First-principles data

formula	space group	case	method	remark	result
bare Mo(110) versus amorphous SiO2 with 4.1 OH per nm²	-	initial uptake of bis(tert-butylimido)bis(dimethylamido)molybdenum after the inhibitor acetic acid (100 Pa; a full layer wherever it stays), precursor at 10 Pa	transition-state theory on r2SCAN+rVV10 (no better than guessing on published processes)	this method missed its lab check on sticking probabilities; first steps on ideal surfaces, not a film's selectivity; one patch of a glass that a learned potential made; the slab has a lower form; this approach missed its lab check on selectivity; uptake on SiO2 is rough	log10[uptake rate on Mo(110) / uptake rate on SiO2] at 150 °C -8.5
YSi	Cmcm	off-center Cl on Si's site	r2SCAN + defect scattering theory	not checked against measurements	Δρ_0,avg/c in the dilute limit 39.1 μΩ cm per at.%; dρ_0,a/dc (c → 0) 61.2 μΩ cm per at.%; dilute-limit defect resistivity per at.% for current along b 44.6 μΩ cm per at.%; Δρ_0,c per at.% in the dilute limit 11.6 μΩ cm per at.%